Simulation summary

Formula, Space group, Functional, Remark, Result
tetragonal Ac₂O₅NI, P4bm, r²SCAN+rVV10, with a line 84% as strong at 1260 cm⁻¹, ν of the most intense IR absorption 1545 cm-1
BePO3F, P21, r²SCAN+rVV10, -, ν of the most intense IR absorption 992 cm-1; IIR of the most intense line 432 km/mol per formula unit; ΣI_IR/V (all modes) 58.15 km/mol per Å³; relative contribution of the strongest band to the total infrared intensity 11 %; maximum zone-center phonon frequency without the nonanalytic correction 1240 cm-1
monoclinic Co₂LiO₃, C2/m, PBEsol+U, -, ν of the most intense IR absorption 488 cm-1; IIR of the most intense line 853 km/mol per formula unit; ΣI_IR/V (all modes) 68.93 km/mol per Å³; relative contribution of the strongest band to the total infrared intensity 24 %; maximum zone-center phonon frequency without the nonanalytic correction 569 cm-1
monoclinic Al₂Li₂SeSCl₄, C2, r²SCAN+rVV10, -, ν of the most intense IR absorption 453 cm-1; IIR of the most intense line 534 km/mol per formula unit; ΣI_IR/V (all modes) 12.91 km/mol per Å³; relative contribution of the strongest band to the total infrared intensity 18 %; maximum zone-center phonon frequency without the nonanalytic correction 487 cm-1
Al3CrO6, R-3c, PBEsol+U, -, ν of the most intense IR absorption 552 cm-1; IIR of the most intense line 2190 km/mol per formula unit; ΣI_IR/V (all modes) 94.76 km/mol per Å³; relative contribution of the strongest band to the total infrared intensity 26 %; maximum zone-center phonon frequency without the nonanalytic correction 764 cm-1
triclinic In₂BaSiS₆, P1, r²SCAN+rVV10, -, ν of the most intense IR absorption 531 cm-1; IIR of the most intense line 502 km/mol per formula unit; ΣI_IR/V (all modes) 14.09 km/mol per Å³; relative contribution of the strongest band to the total infrared intensity 14 %; maximum zone-center phonon frequency without the nonanalytic correction 538 cm-1
SrS·2H2O, P4mm, r²SCAN+rVV10, -, ν of the most intense IR absorption 3047 cm-1; IIR of the most intense line 5980 km/mol per formula unit; ΣI_IR/V (all modes) 128.92 km/mol per Å³; relative contribution of the strongest band to the total infrared intensity 52 %; maximum zone-center phonon frequency without the nonanalytic correction 3238 cm-1
triclinic H₃IO₂, P1̄, r²SCAN+D4, -, ν of the most intense IR absorption 2765 cm-1; IIR of the most intense line 3980 km/mol per formula unit; ΣI_IR/V (all modes) 91.63 km/mol per Å³; maximum zone-center phonon frequency without the nonanalytic correction 3697 cm-1